Ru₃Pd₃Ta₂Si₄ [No. 139] by PET-MAD-S 1.6 (machine-learned potential) -> shear modulus (Hill average) 71.58 GPa, Young's modulus (Hill average) 194.2 GPa, highest zone-centre vibration of the computed cell 371.8 cm⁻¹, energy of mixing from TaRu3Si2 and TaPd3Si2 in the P4/mmm structure 51.69 meV/atom, Poisson's ratio (Hill average) 0.356, longitudinal speed of sound in a polycrystal 5.419 km/s
InGa₂AsSb₂ [No. 44] by DFT-PBEsol -> shear modulus (Hill average) 28.79 GPa, Young's modulus (Hill average) 73.01 GPa, Poisson's ratio (Hill average) 0.268, Vickers hardness (empirical estimate) 4.347 GPa, longitudinal speed of sound in a polycrystal 4.036 km/s, transverse speed of sound in a polycrystal 2.272 km/s
Pd₇Fe₂ [No. 69] by MACE-MPA-0 (machine-learned potential) -> shear modulus (Hill average) 62.69 GPa, Young's modulus (Hill average) 166.7 GPa, Poisson's ratio (Hill average) 0.330, longitudinal speed of sound in a polycrystal 4.812 km/s, transverse speed of sound in a polycrystal 2.425 km/s, elastic Debye temperature 329.5 K
InGa₃PBi₃ [No. 156] by DFT-PBEsol -> shear modulus (Hill average) 19.21 GPa, Young's modulus (Hill average) 50.31 GPa, elastic constant C11 67.61 GPa, elastic constant C12 33.38 GPa, elastic constant C13 26.26 GPa, elastic constant C33 90.80 GPa
In4AlAs5 [Imm2] by DFT-PBEsol -> shear modulus (Hill average) 28.74 GPa, Young's modulus (Hill average) 74.08 GPa, Poisson's ratio (Hill average) 0.289, Vickers hardness (empirical estimate) 4.340 GPa, longitudinal speed of sound in a polycrystal 4.275 km/s, transverse speed of sound in a polycrystal 2.330 km/s
MoTa₅ [No. 123] by EAM (force field) -> shear modulus (Hill average) 72.22 GPa, Young's modulus (Hill average) 193.4 GPa, elastic constant C11 266.5 GPa, elastic constant C12 165.1 GPa, elastic constant C13 164.1 GPa, elastic constant C33 279.3 GPa
Cu₂MgSe₂ [No. 166] by PET-OMAD-S (machine-learned potential) -> shear modulus (Hill average) 29.27 GPa, Young's modulus (Hill average) 77.35 GPa, elastic constant C11 110.6 GPa, elastic constant C12 49.67 GPa, elastic constant C13 43.27 GPa, elastic constant C33 161.4 GPa
Zn₂Pb₃S₅ [No. 12] by PET-OMAD-S (machine-learned potential) -> shear modulus (Hill average) 16.66 GPa, Young's modulus (Hill average) 42.31 GPa, Poisson's ratio (Hill average) 0.270, longitudinal speed of sound in a polycrystal 2.904 km/s, transverse speed of sound in a polycrystal 1.629 km/s, elastic Debye temperature 186.8 K
ordered CsAuZnTe₀.₅Se₁.₅ [No. 8] by PET-MAD-S 1.6 (machine-learned potential) -> shear modulus (Hill average) 9.42 GPa, Young's modulus (Hill average) 24.47 GPa, highest zone-centre vibration of the computed cell 217.8 cm⁻¹, energy of mixing from CsAuZnSe2 and CsAuZnTe2 in the Cmme structure 3.787 meV/atom, Poisson's ratio (Hill average) 0.299, longitudinal speed of sound in a polycrystal 2.296 km/s
HfCa₄Ba₂O₈ [No. 139] by DFT-PBEsol -> shear modulus (Hill average) 47.44 GPa, Young's modulus (Hill average) 121.8 GPa, highest zone-centre vibration of the computed cell 588.2 cm⁻¹, Poisson's ratio (Hill average) 0.284, longitudinal speed of sound in a polycrystal 5.651 km/s, transverse speed of sound in a polycrystal 3.102 km/s
PbNi₅ [No. 65] by SevenNet-l3i5 (machine-learned potential) -> shear modulus (Hill average) 55.91 GPa, Young's modulus (Hill average) 149.8 GPa, Poisson's ratio (Hill average) 0.339, longitudinal speed of sound in a polycrystal 4.609 km/s, transverse speed of sound in a polycrystal 2.273 km/s, elastic Debye temperature 324.8 K
TiAl₂ZnO₆ [No. 146] by MACE-MPA-0 (machine-learned potential) -> shear modulus (Hill average) 86.68 GPa, Young's modulus (Hill average) 225.4 GPa, elastic constant C11 354.0 GPa, elastic constant C12 160.8 GPa, elastic constant C13 94.25 GPa, elastic constant C33 303.6 GPa
ordered Cs₀.₅Rb₀.₅LiMgO₂ [No. 8] by MACE-MPA-0+D3(BJ) (machine-learned potential) -> shear modulus (Hill average) 19.58 GPa, Young's modulus (Hill average) 51.87 GPa, highest zone-centre vibration of the computed cell 586.4 cm⁻¹, Poisson's ratio (Hill average) 0.325, longitudinal speed of sound in a polycrystal 4.395 km/s, transverse speed of sound in a polycrystal 2.239 km/s
VGeO₄ [No. 82] by HISS -> shear modulus (Hill average) 13.98 GPa, Young's modulus (Hill average) 34.14 GPa, elastic constant C11 46.00 GPa, elastic constant C12 -8.59 GPa, elastic constant C13 15.49 GPa, elastic constant C33 63.79 GPa
CrMo2Si [Ama2] by MACE-MPA-0 (machine-learned potential) -> shear modulus (Hill average) 114.4 GPa, Young's modulus (Hill average) 296.7 GPa, highest zone-centre vibration of the computed cell 307.0 cm⁻¹, energy of mixing from Mo3Si and Cr3Si in the Pm-3n structure 53.21 meV/atom, Poisson's ratio (Hill average) 0.297, longitudinal speed of sound in a polycrystal 7.000 km/s
tetragonal potassium acid fluoride by DFT-PBEsol -> shear modulus (Hill average) 15.03 GPa, Young's modulus (Hill average) 38.48 GPa, elastic constant C11 52.47 GPa, elastic constant C12 25.29 GPa, elastic constant C13 15.08 GPa